Simulation summary

G0W0 from r²SCAN gives LaCO (space group C2/m) (start: r²SCAN) a difference between the direct and fundamental band gaps (G0W0 from r2SCAN) of 0.00 eV.